Calculated properties

## PdCu (space group Pm-3m), tensile loading in the [100] direction, uniaxial stress state
DFT-PBEsol results
remark: not checked against measurements; in r2SCAN an instability sets in before the peak
engineering tensile strain at the peak stress: 6.8 %

## titanium monoaluminide (space group P4/mmm), L1₀, uniaxial tension along [101], other stresses relaxed
DFT-PBEsol results
remark: not checked against measurements
engineering tensile strain at the peak stress: 13.6 %

## nickel monoaluminide (space group Pm-3m), tensile loading in the [210] direction, uniaxial stress state
RPBE results
remark: not checked against measurements; in r2SCAN an instability sets in before the peak
engineering tensile strain at the peak stress: 37.5 %

## platinum monosilicide (space group Pnma), MnP structure with b < a < c, under uniaxial tensile stress in the [010] direction
DFT-PBEsol results
remark: not checked against measurements; in r2SCAN the structure is unstable, or nearly so, even before it's strained; earlier instabilities weren't tested
engineering tensile strain at the peak stress: 14.2 %

## vanadium trialuminide (space group I4/mmm), D0₂₂, [110] uniaxial-stress tension (transverse and shear stresses zero)
RPBE results
remark: not checked against measurements
engineering tensile strain at the peak stress: 17.5 %